First-principles data

| Compound | Symmetry | Theory | Opposite-spin valence band edge below the VBM [eV] | E_CBM(opposite spin) − E_CBM [eV] |
|---|---|---|---|---|
| Na₃EuF₆ | R3̄ | r2SCAN | 1.87 | 3.73 |
| CrSbS3 | P21/m | r²SCAN+rVV10 | 0.08 | 0.44 |
| FeCr₂V₃(PO₄)₆ | P1 | r²SCAN+U | 0.09 | 0.00 |
| Y₂NiPtO₆ | P2₁/c | r²SCAN+U | 0.19 | 0.10 |
| ordered CrSn₀.₅Ge₀.₅O₄ | C2/m | r²SCAN+U | 0.52 | 2.03 |
| K₂BaCu(NO₂)₆ | Fmmm | r²SCAN+U | 0.18 | 0.75 |
| Cs4EuMg3F12 | R-3m | r2SCAN | 6.59 | 0.11 |
| Cs₂NaMnF₆ | C2/m | r²SCAN+U | 2.06 | 2.09 |
| Cs₄CeAc₃S₈ | R3̄m | r²SCAN+rVV10 | 1.92 | 0.04 |
| Na₂EuP₄O₁₂ | P4/nbm | r2SCAN | 5.64 | 0.07 |
| NpCl₄ | I4₁/amd | r²SCAN+U | 0.11 | 0.94 |
| La5CoRe3O16 | P-1 | r²SCAN+U | 0.29 | 0.04 |